| compound | case | method | remark | result |
|---|---|---|---|---|
| Ti-site Sn in amorphous Ti42C17N41 | arithmetic mean over sites | RPBE on r2SCAN geometries | not checked against measurements; a learned potential made the glass; some hops differ from the host atom's; sites were chosen for an easy hop of the host's atom | vacancy binding energy, E_b, with a neighbouring Ti vacancy (positive if attractive) 0.75 eV |
| Ti-site Al in amorphous Ti47N33O20 | arithmetic mean over sites | PBEsol on r2SCAN geometries | not checked against measurements; a learned potential made the glass; some hops differ from the host atom's; sites were chosen for an easy hop of the host's atom | vacancy binding energy, E_b, with a neighbouring Ti vacancy (positive if attractive) 0.25 eV; difference in vacancy-mediated diffusion activation energy from Ti self-diffusion, taken as barrier difference less vacancy binding energy -0.90 eV |